Q: What does r2SCAN+rVV10 give for an intermetallic PtPd<sub>3</sub>Ni<sub>4</sub>(100) slab (I4/mmm) (9.4 Å film) (remark: doubtful: it includes the strain energy of another functional's geometry)?
A: The surface energy is 2.32 J/m².

Q: What does PBEsol give for scandium iridium oxide (Sc<sub>2</sub>IrO<sub>6</sub>) (P4<sub>2</sub>/mnm)?
A: The lowest optical phonon at the zone centre (negative if imaginary) is 95.20 cm⁻¹.